At the r2SCAN level, ordered Sn₀.₃₇₅Ge₀.₆₂₅Se (P1) shows a mh* (harmonic average over directions) of 0.399 m0. According to LDA, SnPbSe₂ (Amm2) has a cell volume per atom of 25.9 Å^3/atom. At the r2SCAN level, Cu₅Rh (C2/m) shows a cell volume per atom of 12.0 Å^3/atom. At the r2SCAN level, MoTa₂Ge₂Si₄ (C2) (under 9 GPa) shows an a of 4.696 Å, a unit-cell edge length b of 8.219 Å, a unit-cell parameter c of 6.527 Å, a theoretical density of 9.432 g/cm3, an avg. NN distance rNN of 2.534 Å and a d_min(Mo–first shell) of 2.534 Å.